[rev-vdW-DF2] otherwise H-saturated Si(110) surface, band of the antisymmetric stretch of H bonded to two Si (one mode per cell) at the reacting site after the step SiH3* → SiH* + H2(g) (at two bonded surface atoms (Si-SiH3 and Si-H)), 1.3 nm² surface cell (remark: the product may have lower forms): harmonic wavenumber = 1525 cm-1